| Crystal | Space group | Theory | Result |
|---|---|---|---|
| chalcopyrite MgSnAs2 | I-42d | r2SCAN+rVV10 | modulus of rigidity 24.5 GPa; Young's modulus 64.1 GPa; Poisson's ratio (μ) 0.31; density ρ 4.44 g/cm^3; bulk modulus B 55.0 GPa; universal anisotropy index (5G_V/GR + KV/KR − 6) 0.83 |
| Rb2Sn2SbP | P3m1 | r2SCAN+rVV10 shifted to the HSE06 gap | refractive index perpendicular to the c axis at 589 nm 4.27; index of refraction for c-polarized light (589 nm) 2.96 |
| PdAsTe | P2_13 | r2SCAN | lightness in the CIE L*a*b* color space 77; CIE a* 4; yellowness (b*) -6; chroma (C*ab) 8 |
| Mg4ZrPt15 | P4/mmm | r2SCAN | Vzz(Zr) -0.61 ×10²¹ V/m²; Zr quadrupolar asymmetry parameter ηQ 0.00; unsigned quadrupole coupling constant (QCC) of Zr 2.59 MHz; maximum zirconium nuclear quadrupole resonance (NQR) frequency 0.776 MHz |
| C20H12Cl2N2Pd | P-1 | r2SCAN+rVV10 | me* (4° from [10−1]) 1.2 mₑ; effective electron mass along a direction 16° from [010] 3.0 mₑ; CB effective mass me* at 27° from the a* direction 8.8 mₑ |
| spinel CdCr2O4 | Fd-3m | r2SCAN+U | pressure coefficient of the band gap dE_g/dP 8.4 meV/GPa; calculated band gap volume deformation potential -1.56 eV; calculated change in the smallest direct energy gap per unit volumetric strain -1.35 eV; relative change in magnetic moment per unit volumetric strain, (dM/M)/(dV/V) 0.20; bulk modulus B 186 GPa |
| Zr2FePt3Si4 | P-4m2 | r2SCAN | Zr 4d orbital occupancy per atom 3.1; DOS-weighted average of E − EF over occupied Zr 4d states -2.45 eV; Fe 3d orbital occupancy per atom 6.9; DOS-weighted average of E − EF over occupied Fe 3d states -1.97 eV; Pt 5d orbital occupancy per atom 8.9; DOS-weighted average of E − EF over occupied Pt 5d states -4.85 eV |
| FeTa2Se4 | C2/m | r2SCAN | mean Fe spin moment together with the spin it induces in its surroundings 3.76 Bohr magnetons |